Calculated properties

| crystal | symmetry | system | theory | remark | result |
|---|---|---|---|---|---|
| Al1 O3 Ru1 | Pm3̄m | - | GGA-PBE | not the ground state; doubtful | density of states within about 0.2 eV of the Fermi level 0.516 states/eV per atom; elastic constant C12 97.26 GPa; elastic constant C44 67.23 GPa; largest spin moment on one atom 3.541 μB; Poisson's ratio (Hill average) 0.293; longitudinal speed of sound in a polycrystal 6.850 km/s |
| Hf1 N3 Ti1 Zr1 | P3m1 | ε_biax = +3% in the (0001) plane | DFT-LDA | - | density of states within about 0.2 eV of the Fermi level 0.351 states/eV per atom |
| Cd1 O2 Sn1 | P4/nmm | pressurized to 6 GPa | GGA-PBE | - | density of states within about 0.2 eV of the Fermi level 0.199 states/eV per atom |
| Hf1 Si4 V2 Zr1 | Pmm2 | pressurized to 4 GPa | rev-vdW-DF2 | - | density of states within about 0.2 eV of the Fermi level 0.483 states/eV per atom |